formula	symmetry	case	functional	remark	result
CsIrS2	R-3m	-	r2SCAN meta-GGA	doubtful	mean density of states in a window of roughly ±0.2 eV centred on EF 0.437 states/eV per atom
S3SeV2	Pm	-	HSE06 hybrid DFT	-	mean density of states in a window of roughly ±0.2 eV centred on EF 0.111 states/eV per atom; spin polarization P close to the Fermi level 73.79 %; maximum local spin moment 1.304 μ_B
FeCuO	P4/nmm	-	LDA+U	not the ground state	mean density of states in a window of roughly ±0.2 eV centred on EF 0.449 states/eV per atom; spin polarization P close to the Fermi level -56.06 %; maximum local spin moment 3.746 μ_B
Sr2AgIn3	Cm	-	DFT (PBEsol)	-	mean density of states in a window of roughly ±0.2 eV centred on EF 0.511 states/eV per atom; GH 23.89 GPa; E_VRH 60.57 GPa; Drude ħω_p (rms average over x, y and z) 3.374 eV; ρ × λ (directional average) 22.93 10⁻¹⁶ Ω m²; polycrystalline Poisson's ratio ν (Hill average) 0.268
Ca2PdAu	Fm-3m	+1% biaxial strain in the (110) plane	AM05	-	mean density of states in a window of roughly ±0.2 eV centred on EF 0.462 states/eV per atom; average Fermi velocity 6.871 10⁵ m/s; energy difference ΔE with respect to the unstrained lattice 1.228 meV/atom; average of the two in-plane principal stresses (tension taken as positive) 0.927 GPa
Sb2Zn	I4122	-	LAK	-	mean density of states in a window of roughly ±0.2 eV centred on EF 0.045 states/eV per atom
TiRu3C	Pm-3m	on the lattice of ZrRu3C	DFT (PBEsol)	-	mean density of states in a window of roughly ±0.2 eV centred on EF 0.295 states/eV per atom; Drude ħω_p (rms average over x, y and z) 3.893 eV; ρ × λ (directional average) 16.95 10⁻¹⁶ Ω m²
Sc3Se2P2	C2/m	-	N12	-	mean density of states in a window of roughly ±0.2 eV centred on EF 0.388 states/eV per atom